Simulation summary

When NaYO2 (space group P63/mmc) (+2% uniaxial strain along [11-20], other dimensions held) is calculated with TM, the computed min. direct gap is 3.851 eV.